{"formula": "V4Nb2O9", "sg": "Cc", "xc": "HSE06", "volume [Å³ per atom]": 11}